First-principles data

1. CuAl2O4 spinel, bands: r2scan, kelvin: 600: r2SCAN+DMFT on the frontier bands at 600 K instantaneous on-site magnetic moment along a single axis from dynamical mean-field theory applied to the frontier bands 1 Bohr magnetons